According to r²SCAN, a self-supporting film (orientation (0001), thickness 1.11 nm) of MoP in P6̄m2, no. 187 (7-layer slab, Mo-terminated on both sides) (remark: this method missed its lab check on elements' work functions) has a Φ of 4.13 eV.